Simulation summary

Crystal  Space group  Case  Method  Computed widest band gap in the vicinity of the Fermi level [eV]  Computed ε(lowest unoccupied) − ε(highest occupied) [eV]
scheelite-type barium tungstate  I41/a, #88  Bi on the W site, 1 of 4 replaced  r²SCAN+rVV10  2.561  0.000
In8P7Sb  R3m, #160  neutral Sb antisite on the P site (site 6 of 7), supercell size: 48 atoms  CAM-B3LYP  2.166  2.166